DFT results

HfPdGe [P21/m], r2SCAN structure, axes b < a < c by r2SCAN+SOC -> resistivity-mean free path product ρλ in the constant-λ approximation (from the orientationally averaged conductivity) 53.2 ×10⁻¹⁶ Ω m²
Nb5Ge3 [I4/mcm], r2SCAN structure by r2SCAN -> resistivity–mean free path product for transport along a, constant-λ approximation 20.3 ×10⁻¹⁶ Ω m², c-axis ρ₀λ figure of merit in the constant-mean-free-path approximation 26.3 ×10⁻¹⁶ Ω m², resistivity-mean free path product ρλ in the constant-λ approximation (from the orientationally averaged conductivity) 21.9 ×10⁻¹⁶ Ω m²
B2 RuAl [Pm-3m], relaxed using the r2SCAN functional by r2SCAN -> ρ₀λ figure of merit in the constant-mean-free-path approximation 5.57 ×10⁻¹⁶ Ω m²
La3Ru8B6 [Fmmm], crystal structure from r²SCAN, cell edges a, b, c in order of increasing length by HSE06 -> resistivity–mean free path product for transport along a, constant-λ approximation 14.0 ×10⁻¹⁶ Ω m², ρλ along the b axis at constant λ 21.3 ×10⁻¹⁶ Ω m², c-axis ρ₀λ figure of merit in the constant-mean-free-path approximation 23.0 ×10⁻¹⁶ Ω m², resistivity-mean free path product ρλ in the constant-λ approximation (from the orientationally averaged conductivity) 18.5 ×10⁻¹⁶ Ω m²